First-principles data

## intermetallic Y2Co2Ga (#127)
HISS results
remark: doubtful: it relaxed to a cell whose proportions differ from the given one's by over 8%
cell volume per atom: 20.6 Å³/atom

## intermetallic Nb3VRh4In2 (#38)
r2SCAN results
cell volume per atom: 16.4 Å³/atom

## Sc2Pt2Se7 (Fd-3m)
PET-OMat-S (machine-learned potential) results
cell volume per atom: 22.7 Å³/atom

## intermetallic LaAg2Al2 (#129)
r2SCAN+D3(BJ)-ATM results
cell volume per atom: 21.1 Å³/atom

## BaYbLuNiO5 (#44)
HSE06 results
remark: doubtful: the pseudopotential, basis or grid may have caused an error
cell volume per atom: 13.2 Å³/atom

## intermetallic PdNiCuIn2 (#156)
r2SCAN results
cell volume per atom: 16.9 Å³/atom

## Zr2TiPt4Si4 (Immm)
r2SCAN results
cell volume per atom: 16.0 Å³/atom

## SnSi3 (Cm)
r2SCAN results
cell volume per atom: 25.4 Å³/atom